Calculated properties

BaRh2Ge2 in I4/mmm by DFT-PBEsol -> 300 K nanowire resistivity for a square cross section 8 nm on a side 26.3 micro-ohm cm
orthorhombic SrZnSi2 in Cmcm by DFT-PBEsol -> 300 K nanowire resistivity for a square cross section 8 nm on a side 32.5 micro-ohm cm
tetragonal TiGaAl2 in I4/mmm by DFT-PBEsol -> 300 K nanowire resistivity for a square cross section 8 nm on a side 29.0 micro-ohm cm
LaIrC in P42/mmc by DFT-PBEsol -> 300 K nanowire resistivity for a square cross section 8 nm on a side 14.9 micro-ohm cm
tetragonal Mg4HgIn in P4/mmm by DFT-PBEsol -> 300 K nanowire resistivity for a square cross section 8 nm on a side 13.6 micro-ohm cm
Th2PPo in R-3m by DFT-PBEsol -> 300 K nanowire resistivity for a square cross section 8 nm on a side 30.3 micro-ohm cm
tetragonal Pd2Zn in I4/mmm by DFT-PBEsol -> 300 K nanowire resistivity for a square cross section 8 nm on a side 12.3 micro-ohm cm
tetragonal Li4PdH4 in I4/mmm by DFT-PBEsol -> 300 K nanowire resistivity for a square cross section 8 nm on a side 38.5 micro-ohm cm
rhombohedral TcRh4 in R-3m by DFT-PBEsol -> 300 K nanowire resistivity for a square cross section 8 nm on a side 10.9 micro-ohm cm
La2MgNi2 in P4/mbm by DFT-PBEsol -> 300 K nanowire resistivity for a square cross section 8 nm on a side 54.1 micro-ohm cm
cubic Pd2CuZn in Fm-3m by DFT-PBEsol -> 300 K nanowire resistivity for a square cross section 8 nm on a side 30.7 micro-ohm cm
hexagonal Sc2HfN in P6_3/mmc by DFT-PBEsol -> 300 K nanowire resistivity for a square cross section 8 nm on a side 117.0 micro-ohm cm
hexagonal TcRh2 in P6_3/mmc by DFT-PBEsol -> 300 K nanowire resistivity for a square cross section 8 nm on a side 11.5 micro-ohm cm
Ni2Zn3 in P4/m by DFT-PBEsol -> 300 K nanowire resistivity for a square cross section 8 nm on a side 12.5 micro-ohm cm
tetragonal CsAlSi in P4/nmm by DFT-PBEsol -> 300 K nanowire resistivity for a square cross section 8 nm on a side 67.7 micro-ohm cm
trigonal Zr2BI2 in P-3m1 by DFT-PBEsol -> 300 K nanowire resistivity for a square cross section 8 nm on a side 40.9 micro-ohm cm
tetragonal Pd5PbSi in P4/mmm by DFT-PBEsol -> 300 K nanowire resistivity for a square cross section 8 nm on a side 45.4 micro-ohm cm
cubic ScIrBi in F-43m by DFT-PBEsol -> 300 K nanowire resistivity for a square cross section 8 nm on a side 44.5 micro-ohm cm
orthorhombic Ca2MgPd2 in Immm by DFT-PBEsol -> 300 K nanowire resistivity for a square cross section 8 nm on a side 17.2 micro-ohm cm
tetragonal CsCu2S2 in I4/mmm by DFT-PBEsol -> 300 K nanowire resistivity for a square cross section 8 nm on a side 51.7 micro-ohm cm
cubic Sc4H7 in P-43m by DFT-PBEsol -> 300 K nanowire resistivity for a square cross section 8 nm on a side 50.3 micro-ohm cm, electron–phonon resistivity ρe-ph at 300 K times mass density 53.9 μΩ cm g/cm³
tetragonal MgCoSi in P4/nmm by DFT-PBEsol -> 300 K nanowire resistivity for a square cross section 8 nm on a side 25.2 micro-ohm cm
tetragonal LiPt2Ga in I4/mmm by DFT-PBEsol -> 300 K nanowire resistivity for a square cross section 8 nm on a side 10.6 micro-ohm cm
trigonal CaAl2Ge2 in P-3m1 by DFT-PBEsol -> 300 K nanowire resistivity for a square cross section 8 nm on a side 99.2 micro-ohm cm
hexagonal SnNbS2 in P-6m2 by DFT-PBEsol -> 300 K nanowire resistivity for a square cross section 8 nm on a side 29.6 micro-ohm cm
tetragonal ScAg2 in I4/mmm by DFT-PBEsol -> 300 K nanowire resistivity for a square cross section 8 nm on a side 22.6 micro-ohm cm
hexagonal Ti4InC2S in P-6m2 by DFT-PBEsol -> 300 K nanowire resistivity for a square cross section 8 nm on a side 28.2 micro-ohm cm
tetragonal Pt2Zn in I4/mmm by DFT-PBEsol -> 300 K nanowire resistivity for a square cross section 8 nm on a side 8.7 micro-ohm cm
tetragonal LaRu2Ge2 in I4/mmm by DFT-PBEsol -> 300 K nanowire resistivity for a square cross section 8 nm on a side 18.8 micro-ohm cm
L12 YPt3 in Pm-3m by DFT-PBEsol -> 300 K nanowire resistivity for a square cross section 8 nm on a side 24.3 micro-ohm cm
ThAuGe in P3m1 by DFT-PBEsol -> 300 K nanowire resistivity for a square cross section 8 nm on a side 69.5 micro-ohm cm
rhombohedral Hf2CN in R-3m by DFT-PBEsol -> 300 K nanowire resistivity for a square cross section 8 nm on a side 24.0 micro-ohm cm